Calculated properties

r2SCAN+rVV10 predicts that a regular bond between Ga and O near the interface of amorphous SiO₂ on β-phase Ga₂O₃(2̄01) (0.0 Å into the β-Ga2O3 from interface 1, total charge 0, reaction: Ga-O + HF → Ga-F + H-O) (remark: one path at one site in one model; a route with other bond changes is lower; may include a change elsewhere in the stack; not checked against measurements) has a transition-state energy, E_TS, with the bare neutral site and HF in the gas phase as the energy zero of 0.94 eV.